Simulation summary

Within r²SCAN on HSE06 geometries, a Ru_Al center in wurtzite AlN (charge -2, spin 3/2, about C3v symmetry, nucleus: Al with 4 N at 1.81 to 1.92 Å, 3.1 Å from the atom with the most spin, mean of 6 alike) (remark: the isotropic part lacks core polarization) is found to have an isotropic ²⁷Al hyperfine coupling a of -0.86 MHz and an axial ²⁷Al hyperfine coupling b (A∥ = a + 2b) of 0.55 MHz.